DFT results

formula & symmetry & method & volume [Å³ per atom] \\
\hline
Ag$_{2}$InGa$_{4}$ & C2/m, monoclinic & PET-MAD-S 1.6 (machine-learned potential) & 19.3 \\